ScRhF6 [R-3], holes
functional: PBEsol on HSE06 bands+SOC
remark: At their thermal speed the carriers would travel less than 0.5 nm between collisions, so transport in bands, which the calculation assumes, doesn't hold
carrier drift mobility (300 K): 0.22 cm² V⁻¹ s⁻¹
300 K thermoelectric weighted mobility (μ_W): 14 cm² V⁻¹ s⁻¹
carrier diffusion coefficient at 300 K: 0.0057 cm²/s
transport lifetime τ_tr at 300 K: 2.7 fs
acoustic phonon contribution to resistivity (to the nearest 5%): 5
conductivity mass (300 K): 21 m_e

gamma-indium monoselenide [R3m], electrons
functional: PBEsol on HSE06 bands+SOC
remark: The mobility isn't shown to be converged with the carriers' mesh of wavevectors
carrier drift mobility (300 K): 1300 cm² V⁻¹ s⁻¹
300 K thermoelectric weighted mobility (μ_W): 56 cm² V⁻¹ s⁻¹
carrier diffusion coefficient at 300 K: 34 cm²/s
transport lifetime τ_tr at 300 K: 95 fs
conductivity mass (300 K): 0.13 m_e
total DOS mass m_d* at T = 300 K: 0.13 m_e